First-principles data

Formula & Symmetry & Functional & Average DOS within approximately ±0.4 eV of the Fermi level [states/eV per atom] \\
\hline
Hf$_4$Ga$_3$Si$_5$ & Cm & vdW-DF3-opt2 & 0.336 \\